Computed values

Calculations on AlNi₆Cu (P4/mmm) with HSE06 yield a DOS near EF (about ±0.4 eV) of 0.394 states/eV per atom, a spin polarization around the Fermi energy of -48.43 % and a maximum atom-resolved spin moment of 0.686 μB.
With AM05, we obtain for substitutional carbon on the nitrogen site (next to 6 W) in W₂MoN₃ (P6̄m2) (substituted fraction x = 1/12) a DOS near EF (about ±0.4 eV) of 0.483 states/eV per atom.
Calculations on GdCu₂O₄ (I4₁/a) with r²SCAN yield a DOS near EF (about ±0.4 eV) of 0.232 states/eV per atom, a spin polarization around the Fermi energy of 86.50 % and a maximum atom-resolved spin moment of 6.768 μB.
Calculations on a neutral S-on-Pd antisite (6-fold site) in Pd3S4 (Fd-3m) (56-atom cell) with r2SCAN+rVV10 yield a DOS near EF (about ±0.4 eV) of 0.435 states/eV per atom.
Calculations on ZrTaCo₃Ni (R3m) with PBEsol (remark: doubtful: the average over energy may be far from the value at the Fermi level itself, and can even change the other way) yield a DOS near EF (about ±0.4 eV) of 1.294 states/eV per atom.
Calculations on HfZr₅AlSb₂ (Amm2) with HSE06 yield a DOS near EF (about ±0.4 eV) of 0.301 states/eV per atom.
Calculations on substitutional iridium on the platinum site in HfPtGe (P31m) (substituted fraction x = 1/9) with rev-vdW-DF2 (remark: doubtful: the cells may differ in a second way, such as a distortion that only some of them made, so their differences needn't come from the stated change) yield a DOS near EF (about ±0.4 eV) of 0.366 states/eV per atom.
Calculations on HfTaNb (P4/nmm) with r²SCAN yield a DOS near EF (about ±0.4 eV) of 1.370 states/eV per atom.
Calculations on Sr2Ag4Zn3In (P-4m2) with r²SCAN yield a DOS near EF (about ±0.4 eV) of 0.449 states/eV per atom.
With r²SCAN, we obtain for substitutional iron on the manganese site in Heusler MnRu₂Sb (substituted fraction x = 1/8) a DOS near EF (about ±0.4 eV) of 0.485 states/eV per atom, a spin polarization around the Fermi energy of 81.41 %, a M_tot per cell of 33.62 μB and a maximum atom-resolved spin moment of 3.867 μB.
Calculations on a neutral Ti vacancy in Ti2Ta3Ge3 (P63/mcm) (32-atom cell) with mBEEF yield a DOS near EF (about ±0.4 eV) of 0.746 states/eV per atom.
With rev-vdW-DF2, we obtain for Ca substituting for Na in Cs2NaYbCl6 (Fm-3m) (1 in 4) a DOS near EF (about ±0.4 eV) of 0.373 states/eV per atom.